First-principles data

With r²SCAN+rVV10, we obtain for the Si_Se defect in orthorhombic antimony(III) selenide (on the 4c site with 3 Sb neighbours at a mean 2.87 Å) a shortest Si–Sb bond length, q = -2 of 2.65 angstrom and a Si off-site displacement, q = -2 of 0.21 angstrom.